DFT results

Ba₃Hf₂S₇ [#139], holes | HSE06 + spin-orbit coupling | maximum power factor divided by relaxation time at 300 K with a Seebeck coefficient magnitude of at least 100 μV/K: 9.4 ×10¹⁰ W/(m K² s)
gamma-tristrontium tungstate, holes | r2SCAN + spin-orbit coupling (remark: The holes are so heavy that they may hop rather than move in bands, which the calculation assumes) | peak thermoelectric power factor per relaxation time at 900 K: 1.6 ×10¹⁰ W/(m K² s)
Lu₃BC₃ [#63], electrons | r2SCAN + spin-orbit coupling (remark: The undoped crystal's own electrons and holes change the coefficient by 10 μV/K or more up to 10²¹ per cm³ at 300 K, up to 10²¹ at 600 K and up to 10²¹ at 900 K, and the second set's often at heavier doping and lower temperature too. Those values hang on the overlap, and on giving electrons and holes the same relaxation time. r2SCAN can close a real gap) | peak thermoelectric power factor per relaxation time at 300 K: 0.28 ×10¹⁰ W/(m K² s)
Bi₄Te₅S [#8], holes | r2SCAN + spin-orbit coupling (remark: The undoped crystal's own electrons and holes change the coefficient by 10 μV/K or more up to 10¹⁹ per cm³ at 300 K, up to 10²⁰ at 600 K and up to 10²⁰ at 900 K, and the second set's often at heavier doping and lower temperature too. Those values hang on the gap, and on giving electrons and holes the same relaxation time. r2SCAN usually makes a gap too narrow. HSE06 gives these bands a gap of 0.04 eV) | peak thermoelectric power factor per relaxation time at 600 K: 28 ×10¹⁰ W/(m K² s) | peak thermoelectric power factor per relaxation time at 900 K: 42 ×10¹⁰ W/(m K² s)
lithium rubidium molybdate [#9], holes | r2SCAN + spin-orbit coupling (remark: The holes are so heavy that they may hop rather than move in bands, which the calculation assumes) | peak thermoelectric power factor per relaxation time at 300 K: 8.1 ×10¹⁰ W/(m K² s) | peak thermoelectric power factor per relaxation time at 600 K: 8.4 ×10¹⁰ W/(m K² s) | peak thermoelectric power factor per relaxation time at 900 K: 8.0 ×10¹⁰ W/(m K² s)
Na2Se2 [P63/mmc], electrons | r2SCAN + spin-orbit coupling (remark: The undoped crystal's own electrons and holes change the coefficient by 10 μV/K or more up to 10¹⁸ per cm³ at 900 K, and the second set's often at heavier doping and lower temperature too. Those values hang on the gap, and on giving electrons and holes the same relaxation time. r2SCAN usually makes a gap too narrow. HSE06 gives these bands a gap of 1.27 eV) | maximum power factor divided by relaxation time at 900 K with a Seebeck coefficient magnitude of at least 100 μV/K: 13 ×10¹⁰ W/(m K² s)
Ga₄Se₃S [#186], electrons | HSE06 + spin-orbit coupling | peak thermoelectric power factor per relaxation time at 300 K: 13 ×10¹⁰ W/(m K² s) | peak thermoelectric power factor per relaxation time at 600 K: 38 ×10¹⁰ W/(m K² s) | peak thermoelectric power factor per relaxation time at 900 K: 70 ×10¹⁰ W/(m K² s)
Ga₂GeO₅ [#58], holes | HSE06 + spin-orbit coupling (remark: The holes are so heavy that they may hop rather than move in bands, which the calculation assumes) | peak thermoelectric power factor per relaxation time at 900 K: 15 ×10¹⁰ W/(m K² s)
lithium triniobate [#14], electrons | r2SCAN + spin-orbit coupling (remark: The electrons are so heavy that they may hop rather than move in bands, which the calculation assumes) | peak thermoelectric power factor per relaxation time at 600 K: 9.3 ×10¹⁰ W/(m K² s) | peak thermoelectric power factor per relaxation time at 900 K: 9.7 ×10¹⁰ W/(m K² s)
α-barium fluorozirconate, holes | HSE06 + spin-orbit coupling (remark: The holes are so heavy that they may hop rather than move in bands, which the calculation assumes) | peak thermoelectric power factor per relaxation time at 300 K: 6.7 ×10¹⁰ W/(m K² s) | peak thermoelectric power factor per relaxation time at 600 K: 7.1 ×10¹⁰ W/(m K² s) | peak thermoelectric power factor per relaxation time at 900 K: 6.6 ×10¹⁰ W/(m K² s)
La2CoAlO6 [R-3], holes | HSE06 + spin-orbit coupling | peak thermoelectric power factor per relaxation time at 300 K: 27 ×10¹⁰ W/(m K² s) | peak thermoelectric power factor per relaxation time at 600 K: 36 ×10¹⁰ W/(m K² s) | peak thermoelectric power factor per relaxation time at 900 K: 36 ×10¹⁰ W/(m K² s)
silicon ditelluride [#14], holes | r2SCAN + spin-orbit coupling (remark: The undoped crystal's own electrons and holes change the coefficient by 10 μV/K or more up to 10¹⁸ per cm³ at 900 K, and the second set's often at heavier doping and lower temperature too. Those values hang on the gap, and on giving electrons and holes the same relaxation time. r2SCAN usually makes a gap too narrow. HSE06 gives these bands a gap of 1.17 eV) | peak thermoelectric power factor per relaxation time at 300 K: 9.7 ×10¹⁰ W/(m K² s)
CdGa₄As₄S [#160], electrons | HSE06 + spin-orbit coupling | peak thermoelectric power factor per relaxation time at 900 K: 18 ×10¹⁰ W/(m K² s)
LiSrBi [Pnma], electrons | HSE06 + spin-orbit coupling | peak thermoelectric power factor per relaxation time at 300 K: 11 ×10¹⁰ W/(m K² s) | peak thermoelectric power factor per relaxation time at 600 K: 32 ×10¹⁰ W/(m K² s) | peak thermoelectric power factor per relaxation time at 900 K: 54 ×10¹⁰ W/(m K² s)
Ga2TiO5 [P21], holes | r2SCAN + spin-orbit coupling | peak thermoelectric power factor per relaxation time at 900 K: 16 ×10¹⁰ W/(m K² s)
kalicinite (potassium hydrogen carbonate), holes | HSE06 + spin-orbit coupling (remark: The holes are so heavy that they may hop rather than move in bands, which the calculation assumes) | peak thermoelectric power factor per relaxation time at 300 K: 9.1 ×10¹⁰ W/(m K² s)